Simulation summary

hybrid DFT (HSE06) predicts that a Si vacancy with added H near the interface of SiO2 on 4H-SiC(11-20) (2.3 Å into the 4H-SiC from interface 1) (remark: one site in one model; this method missed its lab check) has an isotropic C-13 hyperfine coupling of the atom with the largest spin density, charge state -1 of 60.2 MHz.